Computed values

Calculations on monoclinic thallium silver palladium bromide (TlAg2PdBr8) in P2/m, #10 with r2SCAN+rVV10 yield a volume of 27.4 Å³/atom.